Computed values

Within rVV10, S3 Se2 Ta2 Te3 W2 (space group P3m1) is found to have an E_form of -0.50 eV atom⁻¹. Within DFT (LDA), a sheet of Cd1 Cl4 Mn1 (space group C2/m) (layer number N = 1) is found to have an E_form of -1.22 eV atom⁻¹. Within DFT (PBE), Ba2CaMoO6 (space group Fm-3m) is found to have an E_form of -2.72 eV atom⁻¹. Cl5 Cs1 Sn2 (space group I4/mcm) was studied in PET-OMAD-S (machine-learned potential), where its E_form equals -1.34 eV atom⁻¹. cesium strontium chloride (CsSrCl3) (space group P1) was studied in DFT (PBEsol) (remark: doubtful: it includes the strain energy of another functional's geometry), where its E_form equals -2.32 eV atom⁻¹. Within PET-OMat-S (machine-learned potential), Ge3 Pt1 Sr1 (space group I4mm) is found to have an E_form of -0.63 eV atom⁻¹. Within DFT (PBE), Ag3 Nb1 S4 (space group P-43m) is found to have an E_form of -0.50 eV atom⁻¹. Co3 Ni2 Si10 (space group Immm) was studied in optB88-vdW (remark: doubtful: it includes the strain energy of another functional's geometry), where its E_form equals -0.35 eV atom⁻¹. Within DFT (r2SCAN), Al1 In3 N10 Sc6 (space group Amm2) is found to have an E_form of -1.38 eV atom⁻¹. Y2Sc3N5 (space group C2/m) was studied in DFT (PBE), where its E_form equals -1.79 eV atom⁻¹. Within DFT (PBEsol), CdSnP2 (space group R3m) is found to have an E_form of -0.01 eV atom⁻¹. In the lab, CdSnP2 (I-42d) shows a formation enthalpy of -89.8 kJ/mol, or -0.233 eV/atom. Within DFT (PBEsol), siderite (ferrous carbonate) is found to have an E_form of -1.23 eV atom⁻¹. Experimentally, FeCO3 (R-3c) has a formation enthalpy of -740.57 kJ/mol, or -1.5351 eV/atom (siderite, 298 K).